Calculated properties

formula	space group	case	functional	result
InTiZr₂N	P4/mmm, #123	-	DFT-r2SCAN	average Bader volume of Zr 16.0 Å^3; average Bader volume of Ti 13.0 Å^3; average Bader volume of In 28.4 Å^3; average Bader volume of N 12.4 Å^3
WTeS	F-43m, #216	-	DFT-r2SCAN	magnetic moment at the W site 0.19 Bohr magnetons
NaC₁₀NF₁₄	P-1, #2	-	r2SCAN+rVV10	single-crystal elastic constant C45 1.3 GPa; single-crystal elastic constant C46 0.2 GPa; single-crystal elastic constant C56 1.8 GPa
Hf2TiPd4Sb4	Pm	-	DFT-HSE06	theoretical energy gap 0.00 eV
ScLuO₂	R-3m, #166	-	DFT-r2SCAN	single-crystal elastic constant C11 193 GPa; single-crystal elastic constant C12 72.3 GPa; single-crystal elastic constant C13 97.5 GPa; single-crystal elastic constant C33 291 GPa; single-crystal elastic constant C44 56.7 GPa; single-crystal elastic constant C14 -11.9 GPa
NbTa₄GeB₂	I4/mcm, #140	-	DFT-r2SCAN	theoretical band gap in the presence of spin-orbit coupling 0.00 eV
RbGdCl4	P2/c	155Gd Mössbauer spectrum	r2SCAN+rVV10	Gd isomer shift relative to the SmPd₃ source 0.53 mm/s; eQV_zz(Gd) 4.06 mm/s; electric field gradient Vzz at Gd 9.23 ×10²¹ V/m²; quadrupole asymmetry parameter for gadolinium 0.87
SnNS	P2₁/c, #14	-	DFT-HSE06	theoretical smallest direct band-gap energy Eg,dir 1.99 eV; theoretical band gap in the presence of spin-orbit coupling 1.90 eV; theoretical SOC-corrected minimum direct gap 1.95 eV